First-principles data

## amorphous GaZnO_x (Ga/Zn = 1/2), Zn atom (bonded to 4 O; 2.84 Å from the defect) at an O vacancy (charge +2; the missing O was bonded to 4 Zn; nearest metals Zn at 2.4 Å, Zn at 2.5 Å, Zn at 2.7 Å, Zn at 2.8 Å and Zn at 3.2 Å)
r2SCAN results
remark: such values missed their lab check; a learned potential made the glass
zinc-67 quadrupolar coupling C_Q: 23.3 MHz
η_Q: 0.78

## dried amorphous SiO2, with strained, exposed Si and 1.4 free OH per nm², reaction O-H* + SiH3(NiPr2) → O-SiH3* + HNiPr2 (first ligand exchange), 1.45 nm² cell
r²SCAN+rVV10 results
remark: one patch of a glass that a learned potential made
highest occupied level of the slab relative to the vacuum level before the reaction: -8.00 eV
slab LUMO energy relative to vacuum before the reaction step: -2.22 eV
change in outward dipole moment per cell from the initial surface to the transition state: 0.32 e Å

## hexagonal wurtzite Zn0.67Mg0.33O(0001) slab between the Ti-terminated (111) surfaces of two TiC electrodes shorted together, 8-cation-layer film, minority cations ordered in zigzag chains, rocksalt TiC electrodes strained to the film lattice, monodomain
r²SCAN+rVV10 results
remark: not checked against measurements; the electrode is strained by up to 6.1%; an interface reacted; carriers spilled into the film in r2SCAN+rVV10, so barriers and fields reflect a pinned band edge, not the interface
zero-field OOP polarization of the mid-film geometry (layered-hexagonal ref.): 85.8 μC/cm²
D at the film center: 88.3 μC/cm²

## antipolar Pbca phase of ZrO2 with 12.5% Ti substitution on the cation sublattice, ε_xx = ε_yy = 0% referred to the polar phase's (111) plane, this phase's own lowest-energy orientation, one SQS realization, Zr28Ti4O64
HSE06 on r²SCAN+rVV10 geometries results
remark: not checked against measurements
ΔE relative to the polar Pca2_1 film: 7.3 meV per formula unit

## intermediate in aqueous H2O2 oxidation of the Si-Si bond of Si(SiH3)(OH)2-SiH3, a silicon cluster model, 6 further explicit waters, etchant at 1 mol/L, multistep oxidation; at this point: adduct
B3LYP-D4/C-PCM results
d(Si–Si) for the bond to the leaving group: 2.361 Å

## o-hafnia (Pca2_1), Si substitutional on Hf paired with an O vacancy (Si_Hf–V_O), charge -3, spin 1/2, on the O site with 3 Hf at a mean 2.10 Å, about C1 symmetry, nucleus: O with 1 Si at 1.79 Å and 2 Hf at 2.08 to 2.11 Å, 1.79 Å from the atom with the most spin
PBEsol on HSE06 geometries results
remark: the electron may be partly the host's own
a_iso(¹⁷O): -22.8 MHz
¹⁷O anisotropic hfi parameter (A∥ − a)/2: -3.21 MHz
¹⁷O quadrupole coupling constant: -3.00 MHz
Voronoi spin population of the atom: 0.025 electrons

## excess chlorine atom in a-TaC, in one cell, at the highest saddle of the easiest endless path, with nearby atoms Ta 2.36, Ta 2.39, Ta 2.44, C 2.50, C 2.50, Ta 2.86, Ta 2.97 Å away, without zero-point energy
PBEsol on rescaled r²SCAN geometries results
remark: not checked against measurements; a site's energy may be too low, if the glass itself settled; a most stable site has a host atom moved to another place, and a lower one may have been missed; an unconverged hop may be higher; for H in metallic glasses such barriers are mostly above the measured ones; a learned potential made the glass
diffusion activation energy E_D: 4.11 eV

## bare tetragonal SrTiO3(001), TiO2-ended, ordered monolayer of the phosphonic acid C4H11O3P (R-PO(OH)2 → RPO3H* + H*, R = butyl, H* on a surface anion), grafting density 3.3 molecules/nm², 1 per simulation cell
rev-vdW-DF2 results
remark: this kind of calculation missed its lab check
monolayer thickness (top atom of the uncoated surface to top atom of the molecules, excluding H): 5.6 Å

## aqueous HF cleavage of the B-N bond of the B(NH2)2-NHB(NH2)2 cluster, a model of boron nitride, with 3 extra explicit water molecules and 1 M etchant, via an associative route
PBE0-D3(BJ)/SMD//B3LYP-D4 results
remark: this method missed its lab check; probably overstates the barrier, as another protonated group would leave first
Gibbs energy of activation at 25 °C taken as the largest increase from the reactants or any preceding minimum: 42.2 kJ mol⁻¹
log10 of the per-bond transition state theory rate in s⁻¹ at 25 °C in 1 M etchant: 5.4

## Ge substituting for Ru at the Σ3 (111)[1-10] symmetric tilt grain boundary in RuAl with the CsCl structure, solute on the Ru site 2.6 Å away from the interface plane, boundary area of 0.62 nm² per solute atom
r2SCAN results
remark: not checked against measurements
energy of the segregated solute minus that of the solute on a substitutional site in bulk RuAl: 0.30 eV

## ZrSiO4 (I41/amd), Y on Zr's site next to a vacancy of O, charge 0, spin 1/2, about Cs symmetry, nucleus: Si with 3 O at 1.61 to 1.62 Å, with the most spin
PBEsol on HSE06 geometries results
remark: this charge is never the stable one; the isotropic part lacks core polarization
A_iso(²⁹Si): -502 MHz
anisotropic part b of the silicon-29 hyperfine interaction (where A∥ = a + 2b): -38.9 MHz

## Zr diffusion along the Ru(0001)/Ti-terminated TiN(111) coincidence interface, 16:13 surface unit cells, twist angle 13.9°, in-plane strain in TiN of 0.3% and 0.3%
RPBE results
remark: the same calculation in r2SCAN missed its lab check; an idealized interface
E_m(Zr_Ru–V_Ru) along [2-1-10]: 2.45 eV
E_m(Zr_Ru–V_Ru) along [01-10]: 2.45 eV

## (0001) surface of β-Si3N4 terminated by F (6.0 nm⁻²) and NH (6.0 nm⁻²), etch step (*N)2SiF2 + H2O(g) → (*N)SiF2(OH) + *NH (H2O breaking the Si-N back bond; once the site has reacted with 1 HF; the site also has a dative bond to *NH2), 1.50 nm² surface cell
r²SCAN+rVV10 results
Si-O distance at the transition state (a bond that the reaction forms): 1.83 Å
N-H distance at the transition state (a bond that the reaction forms): 1.55 Å
scissile O–H bond length in the transition structure: 1.07 Å
scissile Si–N bond length in the transition structure: 2.53 Å
transition-state imaginary frequency ν‡ (lower limit): 299 1/cm

## amorphous form of Ga2O3, Ga atom (neighbours O at 1.82, 1.88 and 1.92 Å; H at 1.54 Å; nearest metal Ga at 3.15 Å; 1.54 Å from the defect) at an O vacancy holding one H (charge -1; as H on metal; the missing O was bonded to 3 Ga; nearest metals Ga at 1.7 Å, Ga at 1.9 Å, Ga at 2.1 Å, Ga at 3.1 Å and Ga at 3.3 Å)
r2SCAN results
remark: such values missed their lab check; a learned potential made the glass; metals trap two of the electrons; includes a lasting rearrangement of the glass
⁷¹Ga NMR quadrupolar coupling parameter C_Q: -26.3 MHz
η_Q: 0.60

## excess boron atom in a-Ti37Al27C36, in one cell, at the highest saddle of the easiest endless path, with nearby atoms Al 2.01, Al 2.03, Al 2.20, Al 2.29, Ti 2.29 Å away, without zero-point energy
r2SCAN results
remark: not checked against measurements; a most stable site has a host atom moved to another place, and a lower one may have been missed; for H in metallic glasses such barriers are mostly above the measured ones; a learned potential made the glass
diffusion activation energy E_D: 2.73 eV

## H transfer to the surface (SiHCl3* → SiCl3* + H*) on the Si-terminated (112) slab of tetragonal WSi2 with a preadsorbed Cl layer of 8.0 atoms nm⁻², surface cell area 1.24 nm²
RPBE//rev-vdW-DF2 results
remark: the surface itself rearranges; counts from the reactant's rearranged layer; the top may be too high, as its layer is in a higher form than the reactant's; may include a further rebuilding of the surface
transition-state energy relative to the gas-phase reactant: 4.41 eV

## LaCl3(10-10) surface, reaction La* + Cl* + HCOOH(g) → La(HCOO)* + HCl(g) at a top La atom (originally bonded to 8 Cl), 1.96 nm² surface cell
rev-vdW-DF2//r²SCAN+rVV10 results
remark: not checked against measurements
ΔE of ligand uptake: -0.31 eV

## molybdenum disilicide (I4/mmm), vanadium diffusion via vacancies, substitutional on the Mo site, paired with V_Mo
optB86b-vdW on r²SCAN geometries results
remark: the same calculation in r2SCAN missed its lab check; may not be converged with the cell's size; an upper bound
activation energy of diffusion at a fixed vacancy concentration: 5.88 eV

## Si(100)-(2×1) with one OH and one H coadsorbed on each dimer in a non-alternating arrangement along the row, N atom (in C12H31MoN4; bonded to C and Mo; one of 2 alike) of reacted Mo(NtBu)2(NMe2)2 (turned into C12H31MoN4 (with H from the slab, on O)), θ = 0.42 nm⁻²
r²SCAN on r²SCAN+rVV10 geometries results
remark: the surface is metastable, as it has a lower form; other products may be lower; less sure, as electrons probably drifted into a level that the hole pulls down
Bader charge on N in the core-hole state, including the charge of the hole: -1.07 e
core-hole-induced increase in the adsorbate's Bader electron count (overestimates CT): 0.25

## Al(C2H5)2Cl* dissociating to Al(C2H5)Cl* + C2H5* on Al/Cu-terminated θ-CuAl2 (101)
r²SCAN+rVV10//rev-vdW-DF2 results
remark: the same calculation in rev-vdW-DF2 missed its lab check; the saddle is mainly another motion than the bond's breaking
reaction barrier measured from the adsorbed reactant: 0.49 eV
transition-state energy relative to the gas-phase reactant: -1.19 eV

## gaseous AlCpCl2, name: dichloro(cyclopentadienyl)aluminium
G0W0@ωB97X-D3(BJ)//ωB97X-D3(BJ) results
ionization energy of occupied level 1, counted from the highest, degenerate levels grouped: 9.6 eV

## one Pd adatom at the triangular-microfaceted B step of the Al(111) surface
r²SCAN+rVV10 results
remark: this method missed its lab check on barriers; the adatom is metastable, as it's lower once it enters or rearranges the surface
E_a for hopping on the upper terrace: 0.055 eV
edge-diffusion activation barrier at the lower step edge (hop mechanism): 0.621 eV
hopping barrier for interlayer transport down the step, measured from the upper-edge site: 0.648 eV
step-edge (Ehrlich–Schwoebel) barrier for interlayer hopping, descent saddle minus terrace saddle: 0.536 eV
push-out barrier for step descent, from the upper edge: 0.060 eV
E_ES (exchange), descent saddle relative to terrace saddle: -0.053 eV

## amorphous In-Ga-Zn oxide (In:Ga:Zn = 10:1:1), O atom (bonded to 4 In; 3.97 Å from the defect) at interstitial H (charge -1; as a hydroxyl; nearest metals Ga at 2.5 Å, In at 2.7 Å, In at 2.9 Å, In at 2.9 Å and In at 2.9 Å)
r2SCAN results
remark: not checked against measurements; a learned potential made the glass; metals trap two of the electrons, and in HSE06 such forms are almost never as stable as charge +1; without the cell's charged background, about 0.2 eV higher per unit of positive charge; with the core hole its sign may differ
initial-state contribution to the O 1s binding energy shift from the average over O atoms in the defect-free film: 0.16 eV
initial-state contribution to the O 1s binding energy shift, referenced to the same atom with no defect present: 0.05 eV

## amorphous InGaO_x (In/Ga = 2/1), O atom (bonded to 3 In and 1 Ga; 3.87 Å from the defect) at interstitial H (charge -1; as H on metal; nearest metals In at 1.8 Å, In at 1.8 Å, Ga at 3.0 Å, Ga at 3.1 Å and In at 3.3 Å)
r2SCAN results
remark: such values missed their lab check; a learned potential made the glass; usually not the lowest form at this charge
¹⁷O quadrupolar coupling constant C_Q: -1.51 MHz
η_Q: 0.71

## fluorinated anatase TiO2(101), with 5.2 terminal F and 5.2 bridging F per nm², after adsorbing 3.4 HF per nm², 1.16 nm² surface cell
r²SCAN+rVV10 results
remark: a rebuilt layer, which a real surface needn't reach
E_vac(modified) − E_vac(unmodified), each relative to the potential deep in the slab: -0.17 eV

## amorphous InGaZnO4 with 6.9 OH per nm², N atom (bonded to 2 C and Si, and to Ga of the surface) of intact adsorbed SiH2(NEt2)2, coverage 0.43 per nm²
r²SCAN on r²SCAN+rVV10 geometries results
remark: one small patch, and a learned potential made the glass; the surface is metastable, as it has a lower form; at best metastable, as a reacted form is lower; a bond of the surface opens
ground-state q_Bader(N): -1.36 e
Bader charge on N in the core-hole state, including the charge of the hole: -1.25 e
core-hole-induced increase in the adsorbate's Bader electron count (overestimates CT): 0.26

## V_Si + 2 H near the Si4O5N2/Si(001) interface, at a depth of 1.0 Å in the Si from interface 1
HSE06 results
remark: one site in one model; includes a wider rearrangement of the stack; not checked against measurements
energy change on passivation, with atoms exchanged with H2 molecules and the Fermi level at the centre of the silicon band gap (negative if energy is released): -1.89 eV

## adsorbed CH3NCH2 on Al-terminated Ni2Al3(10-11)
rev-vdW-DF2 results
remark: this method missed its lab check
E_ad (negative = bound): -2.53 eV
formation energy referenced to gas-phase CH4, NH3 and H2: 0.58 eV

## CH3OH* → CH3O* + H*, Ru(0001), 3.1 Me-amd nm⁻² precoverage, 1.59 nm² cell, Me-amd: N,N'-dimethylacetamidinate
optB88-vdW//rev-vdW-DF2 results
remark: the same calculation in rev-vdW-DF2 missed its lab check on clean surfaces' barriers; it binds differently on the clean surface; the clean surface's cell may differ in width
transition-state destabilisation relative to the clean surface, both energies referenced to the gas (positive = less stable): 0.39 eV

## amorphous In-Ga-Zn oxide (In:Ga:Zn = 1:2:1), Ga atom (with a share of the trapped electrons; neighbours O at 1.88, 1.92 and 1.98 Å; nearest metal Ga at 2.47 Å; 1.63 Å from the defect) at an O vacancy (charge 0; the missing O was bonded to 1 In and 2 Ga; nearest metals Ga at 1.6 Å, Ga at 1.6 Å, In at 2.9 Å, Ga at 3.1 Å and Zn at 3.1 Å)
LAK ΔSCF on r²SCAN geometries results
remark: not checked against measurements; a learned potential made the glass
core-electron binding energy shift ΔCEBE of Ga 2p from the Ga mean in the defect-free film: -0.44 eV

## complex of added chlorine and a trivalent silicon center (back-bonded to three C) near the interface in Al2O3-covered 4H-SiC(0001), at a depth of 0.9 Å in 4H-SiC, measured from interface 1 between its Si face (0001) and Al2O3
HSE06 results
remark: one site in one model; shallow levels aren't counted; a lower structure may be missing
q (stable for all E_F in the 4H-SiC gap): 0.00 e

## a-In–Ga–Zn–O with cation ratio In:Ga:Zn = 3:1:2, Zn atom (neighbours O at 1.96, 1.98 and 2.00 Å; H at 1.64 Å; nearest metal Zn at 3.05 Å; 1.64 Å from the defect) at interstitial H (charge -1; as H on metal; nearest metals Zn at 1.6 Å, Zn at 1.8 Å, Zn at 3.0 Å, Zn at 3.6 Å and Ga at 3.7 Å)
r2SCAN results
remark: not checked against measurements; a learned potential made the glass; usually not the lowest form at this charge; includes a lasting rearrangement of the glass; without the cell's charged background, about 0.2 eV higher per unit of positive charge; with the core hole its sign may differ
initial-state contribution to the Zn 1s binding energy shift from the average over Zn atoms in the defect-free film: 0.36 eV
initial-state contribution to the Zn 1s binding energy shift, referenced to the same atom with no defect present: 0.11 eV